{"compound": "Cr₂Ta₂O₁₁", "space_group": "R3̄m", "method": "r²SCAN+rVV10 shifted to the HSE06 gap", "n(0)": 2.24, "ion-clamped dielectric constant": 5.00, "index of refraction at 589 nm": 2.36, "long-wavelength birefringence": 0.009, "optical birefringence at 589 nm": 0.002, "Abbe number": 13}
{"compound": "BaCoSbO₅", "space_group": "C2/c", "method": "r²SCAN+U shifted to the HSE06 gap", "n(0)": 1.99, "ion-clamped dielectric constant": 3.96, "index of refraction at 589 nm": 2.07, "long-wavelength birefringence": 0.134, "optical birefringence at 589 nm": 0.163, "Abbe number": 14}
{"compound": "CuInMo₂O₈", "space_group": "C2/c", "method": "r²SCAN shifted to the HSE06 gap", "n(0)": 2.99, "ion-clamped dielectric constant": 8.91, "index of refraction at 589 nm": 3.23, "long-wavelength birefringence": 0.593, "optical birefringence at 589 nm": 0.609, "optical absorption edge at 1 μm⁻¹ (direct transitions only) [eV]": 1.30}
{"compound": "Zr₃Au₄Sn₄", "space_group": "I4̄2m", "method": "r²SCAN shifted to the HSE06 gap", "n(0)": 4.40, "ion-clamped dielectric constant": 19.4, "index of refraction at 589 nm": 4.87, "long-wavelength birefringence": 0.033, "optical birefringence at 589 nm": 0.604, "optical absorption edge at 1 μm⁻¹ (direct transitions only) [eV]": 1.19}
{"compound": "Ti₃W₂O₁₂", "space_group": "Pbcn", "method": "r²SCAN shifted to the HSE06 gap", "n(0)": 2.06, "ion-clamped dielectric constant": 4.22, "index of refraction at 589 nm": 2.14, "long-wavelength birefringence": 0.019, "optical birefringence at 589 nm": 0.024, "Abbe number": 16}
{"compound": "K₃CeBr₇", "space_group": "Cm", "method": "r²SCAN+rVV10 shifted to the HSE06 gap", "n(0)": 1.93, "ion-clamped dielectric constant": 3.71, "index of refraction at 589 nm": 1.91, "long-wavelength birefringence": 0.161, "optical birefringence at 589 nm": 0.316, "optical absorption edge at 1 μm⁻¹ (direct transitions only) [eV]": 1.63}
{"compound": "C₂₄H₃₂N₂O₄", "space_group": "P1̄", "method": "r²SCAN+rVV10 shifted to the HSE06 gap", "n(0)": 1.88, "ion-clamped dielectric constant": 3.54, "index of refraction at 589 nm": 2.24, "long-wavelength birefringence": 0.619, "optical birefringence at 589 nm": 1.392, "optical absorption edge at 1 μm⁻¹ (direct transitions only) [eV]": 1.88}
{"compound": "Rb₂SrI₂Cl₂", "space_group": "I4/mmm", "method": "r²SCAN+rVV10 shifted to the HSE06 gap", "n(0)": 1.70, "ion-clamped dielectric constant": 2.88, "index of refraction at 589 nm": 1.73, "long-wavelength birefringence": 0.030, "optical birefringence at 589 nm": 0.034, "Abbe number": 30}
{"compound": "RbMnPuS₃", "space_group": "Cmcm", "method": "r²SCAN+rVV10 shifted to the HSE06 gap", "n(0)": 2.22, "ion-clamped dielectric constant": 4.93, "index of refraction at 589 nm": 2.41, "long-wavelength birefringence": 0.292, "optical birefringence at 589 nm": 0.463, "optical absorption edge at 1 μm⁻¹ (direct transitions only) [eV]": 2.32}
{"compound": "Mg₃MnH₇", "space_group": "P6₃/mmc", "method": "r²SCAN shifted to the HSE06 gap", "n(0)": 2.05, "ion-clamped dielectric constant": 4.22, "index of refraction at 589 nm": 2.12, "long-wavelength birefringence": 0.026, "optical birefringence at 589 nm": 0.033, "Abbe number": 23}
{"compound": "SnTaV₃O₁₂", "space_group": "R3c", "method": "r²SCAN shifted to the HSE06 gap", "n(0)": 1.94, "ion-clamped dielectric constant": 3.75, "index of refraction at 589 nm": 2.01, "long-wavelength birefringence": 0.002, "optical birefringence at 589 nm": 0.003, "Abbe number": 19}
{"compound": "K₂Fe₂SeS₃", "space_group": "P1", "method": "r²SCAN+rVV10 shifted to the HSE06 gap", "n(0)": 2.34, "ion-clamped dielectric constant": 5.46, "index of refraction at 589 nm": 2.63, "long-wavelength birefringence": 0.302, "optical birefringence at 589 nm": 0.434, "optical absorption edge at 1 μm⁻¹ (direct transitions only) [eV]": 2.47}